DFT results

When InGaSe2 (I4/mcm, No. 140) is calculated with LDA, the E_form is -0.45 eV/atom. We ran PBE on Ni2GaAl (P4/mmm, No. 123) (-1% (110) biaxial strain) and found that its perpendicular strain ε⊥ along the (110) normal is 1.490 %. When BaMg14Ga (Amm2, No. 38) (+0.5% (010) biaxial strain) is calculated with LDA, the mean atomic volume is 23.3 A^3/atom. When La3TiO6 (P3m1, No. 156) is calculated with PBE, the ρ_calc is 6.208 g/cm3, the average nearest-neighbor distance ⟨dNN⟩ is 2.297 Å, the lattice parameter a is 3.833 Å, the cell length c is 11.78 Å and the mean distance d_avg of the 4 nearest atoms from the Ti site is 2.163 Å. When Al6PAs3Sb2 (P3m1, No. 156) (external pressure of 4 GPa) is calculated with PBE, the electron band mass is 0.17 m_0. When HfNbTi2Si4 (Pmmm) is calculated with PBEsol, the E_form is -0.53 eV/atom. We ran GFN1-xTB (tight binding) on GaB3P4 (Amm2) (Ima2 order) and found that its mean atomic volume is 14.7 A^3/atom. When GaBNP (P-6m2, No. 187) (external pressure of 1 GPa) is calculated with HSE06@PBE, the theoretical smallest direct gap is 1.436 eV. When monoclinic sodium hydroxide (P21/m, No. 11) (-1.5% axial strain in the [010] direction) is calculated with PET-OMAD-S (machine-learned potential) (remark: without LO-TO splitting), the maximum zone-center phonon frequency (no LO-TO splitting) is 3669 1/cm. We ran PBEsol on Hf4CN2 (I-4m2, No. 119) and found that its mean atomic volume is 13.3 A^3/atom. We ran PBEsol on La2ScGaO6 (P4/mmm) and found that its electron band mass is 0.59 m_0. We ran r2SCAN+rVV10 on InGaSeTe (P-6m2, No. 187) (remark: doubtful: it includes the strain energy of another functional's geometry) and found that its E_form is -0.47 eV/atom.